Calculated properties

| Compound | Case | Method | Remark | Result |
|---|---|---|---|---|
| a-AlN | reaction Al-N + H2S → Al-SH + H-N of one molecule with one Al-N bond, for one 1.97 Å Al–N linkage taken as typical, its attacked Al having 4 bonds to N and its outgoing N bridging 4 Al at 89°, 107° and 112° to the linkage | PBE0-D3(BJ) on r²SCAN+rVV10 geometries | a learned potential made the glass | calculated zone-centre energy gap of the cell prior to the molecule's arrival 4.14 eV |
| amorphous ZnSnO3 | reaction Zn-O + NH3 → Zn-NH2 + H-O of one molecule with one Zn-O bond, at one 1.91 Å bond picked as typical, with the attacked Zn bonded to 4 O, and the leaving O to 2 Zn and 1 Sn at angles of 103° and 117° to the bond | PBE0-D3(BJ) on r²SCAN+rVV10 geometries | a learned potential made the glass | calculated zone-centre energy gap of the cell prior to the molecule's arrival 3.13 eV; calculated cell bandgap at the Γ point with the molecule adjacent, prior to reaction 3.06 eV; calculated electronic gap of the cell at k = 0 in the transition state (TS) 3.07 eV; calculated cell bandgap at the Γ point after the reaction 3.11 eV |
| a-ZrSiO4 | reaction Zr-O + NH3 → Zr-NH2 + H-O of one molecule with one Zr-O bond, one representative bond of length 2.24 Å between the attacked Zr (bound to 6 O) and the departing O (bound to 1 Si and 2 Zr, at 106° and 129° to the bond) | PBE0-D3(BJ) on r²SCAN+rVV10 geometries | a learned potential made the glass; the attacked bond doesn't fully break | calculated electronic gap of the cell at k = 0 in the transition state (TS) 6.08 eV; calculated cell bandgap at the Γ point after the reaction 6.16 eV |
| a-Hf2Si2O5N2 | reaction Si-O + H2 → Si-H + H-O of one molecule with one Si-O bond, at one 1.59 Å bond picked as typical, with the attacked Si bonded to 2 O and 2 N, and the leaving O to 1 Si and 1 Hf at an angle of 171° to the bond | PBE0-D3(BJ) on r²SCAN+rVV10 geometries | a learned potential made the glass | calculated zone-centre energy gap of the cell prior to the molecule's arrival 4.85 eV; calculated cell bandgap at the Γ point with the molecule adjacent, prior to reaction 4.85 eV |
| a-MgAl2O4 | reaction Mg-O + HF → Mg-F + H-O of one molecule with one Mg-O bond, for cleavage of one typical Mg–O bond of length 2.32 Å, Mg center bound to 6 O, departing O bound to 2 Al and 2 Mg, angles at O of 84°, 91° and 134° to the bond | PBE0-D3(BJ) on r²SCAN+rVV10 geometries | a learned potential made the glass; the molecule falls apart with no barrier | calculated cell bandgap at the Γ point after the reaction 5.92 eV |
| hydrogenated amorphous silicon-carbon alloy (a-SiC:H) with 42 at.% H (model composition Si40C44H60) | reaction Si-C + HBr → Si-Br + H-C of one molecule with one Si-C bond, for cleavage of one typical Si–C bond of length 1.92 Å, Si center bound to 4 C, departing C bound to 2 H and 2 Si, angles at C of 103°, 109° and 120° to the bond | PBE0-D3(BJ) on r²SCAN+rVV10 geometries | the glass is a bond-switching model; the highest of 2 saddles; a higher saddle may lie on the way | calculated electronic gap of the cell at k = 0 in the transition state (TS) 4.40 eV |
| a-Y2O3 | reaction Y-O + HBr → Y-Br + H-O of one molecule with one Y-O bond, for one 2.21 Å Y–O linkage taken as typical, its attacked Y having 6 bonds to O and its outgoing O bridging 4 Y at 100°, 104° and 123° to the linkage | PBE0-D3(BJ) on r²SCAN+rVV10 geometries | a learned potential made the glass | calculated zone-centre energy gap of the cell prior to the molecule's arrival 6.05 eV |
| hydrogenated a-SiCN containing 21 atom % H (Si46N32C26H28 supercell) | reaction Si-H + HBr → Si-Br + H2 of one molecule with one Si-H bond, attack at Si with 1 H, 1 N and 2 C nearest neighbors, breaking a typical 1.49 Å bond to H, itself attached to 1 Si | r²SCAN+rVV10 | the glass is a bond-switching model; this glass's gap and easiest reactions may be those of defects | calculated zone-centre energy gap of the cell prior to the molecule's arrival 3.15 eV; calculated cell bandgap at the Γ point with the molecule adjacent, prior to reaction 3.16 eV; calculated electronic gap of the cell at k = 0 in the transition state (TS) 3.10 eV; calculated cell bandgap at the Γ point after the reaction 3.15 eV |
| a-La2Si2O7 | reaction La-O + CH3OH → La-OCH3 + H-O of one molecule with one La-O bond, at one 2.16 Å bond selected for low transition-state and product energies, attacked La coordinated by 6 O, leaving O by 3 La, La–O–La angles of 127° and 138° to the breaking bond | PBE0-D3(BJ) on r²SCAN+rVV10 geometries | a learned potential made the glass; the starting state may be no true minimum | calculated cell bandgap at the Γ point with the molecule adjacent, prior to reaction 6.83 eV |
| amorphous sp²-bonded BN | reaction B-N + HCl → B-Cl + H-N of one molecule with one B-N bond, at one 1.47 Å bond picked as typical, with the attacked B bonded to 3 N, and the leaving N to 3 B at angles of 110° and 122° to the bond | r²SCAN+rVV10 | the glass is a bond-switching model | calculated zone-centre energy gap of the cell prior to the molecule's arrival 2.60 eV |
| a-MgSiO3 | reaction Mg-O + H2 → Mg-H + H-O of one molecule with one Mg-O bond, one reaction site selected for a low transition state, bond length 1.91 Å, 5 O on the attacked Mg, 1 Si and 2 Mg on the leaving O, angles to that bond at O of 88° and 170° | PBE0-D3(BJ) on r²SCAN+rVV10 geometries | a learned potential made the glass; the attacked bond doesn't fully break | calculated electronic gap of the cell at k = 0 in the transition state (TS) 5.49 eV; calculated cell bandgap at the Γ point after the reaction 5.74 eV |
| amorphous carbon-doped silicon oxide (SiCOH) with a methyl/Si molar ratio of one third (represented by Si30C10O55H30) | reaction Si-CH3 + HBr → Si-Br + CH4 of one molecule with one Si-CH3 bond, attack on Si bonded to 3 O and 1 C, cleaving one 1.84 Å bond to C that carries 3 H and 1 Si, at 111°, 111° and 111° to that bond, site chosen for low TS energy | PBE0-D3(BJ) on r²SCAN+rVV10 geometries | the glass is a bond-switching model | calculated zone-centre energy gap of the cell prior to the molecule's arrival 7.95 eV; calculated cell bandgap at the Γ point with the molecule adjacent, prior to reaction 7.33 eV; calculated electronic gap of the cell at k = 0 in the transition state (TS) 5.40 eV; calculated cell bandgap at the Γ point after the reaction 7.51 eV |
| amorphous Nb2O5 | reaction Nb-O + CH3OH → Nb-OCH3 + H-O of one molecule with one Nb-O bond, at one 2.05 Å bond picked as typical, with the attacked Nb bonded to 7 O, and the leaving O to 2 Nb at an angle of 110° to the bond | PBE0-D3(BJ) on r²SCAN+rVV10 geometries | a learned potential made the glass | calculated zone-centre energy gap of the cell prior to the molecule's arrival 4.86 eV; calculated cell bandgap at the Γ point with the molecule adjacent, prior to reaction 4.87 eV |
| silicon-rich amorphous SiN:H network in which H makes up 13% of the atoms (Si52N56H16 cell) | reaction Si-Si + HCl → Si-Cl + H-Si of one molecule with one Si-Si bond, at a 2.28 Å bond chosen as representative, where the Si under attack is bound to 2 N and 2 Si and the departing Si to 2 N and 2 Si, the latter's back bonds at 86°, 102° and 119° to the bond | PBE0-D3(BJ) on r²SCAN+rVV10 geometries | the glass is a bond-switching model | calculated zone-centre energy gap of the cell prior to the molecule's arrival 3.99 eV; calculated cell bandgap at the Γ point with the molecule adjacent, prior to reaction 3.97 eV |
| a-Na2Si2O5 | reaction Na-O + NH3 → Na-NH2 + H-O of one molecule with one Na-O bond, for cleavage of one typical Na–O bond of length 2.33 Å, Na center bound to 5 O, departing O bound to 1 Si and 3 Na, angles at O of 94°, 101° and 113° to the bond | PBE0-D3(BJ) on r²SCAN+rVV10 geometries | a learned potential made the glass; the attacked bond doesn't fully break | calculated electronic gap of the cell at k = 0 in the transition state (TS) 4.35 eV; calculated cell bandgap at the Γ point after the reaction 3.99 eV |
| amorphous Al3O3N | reaction Al-O + HBr → Al-Br + H-O of one molecule with one Al-O bond, at one 1.95 Å bond picked for a low transition state, with the attacked Al bonded to 4 O and 1 N, and the leaving O to 3 Al at angles of 109° and 138° to the bond | PBE0-D3(BJ) on r²SCAN+rVV10 geometries | a learned potential made the glass; the molecule falls apart with no barrier | calculated cell bandgap at the Γ point after the reaction 5.63 eV |